Calculated properties

Task: estimate the MACE-MPA-0 (machine-learned potential) result for TiSiC$_2$ (P6$_3$mc).
Answer: lowest Γ-point phonon frequency excluding acoustic modes (imaginary reported as negative) 115.8 cm^-1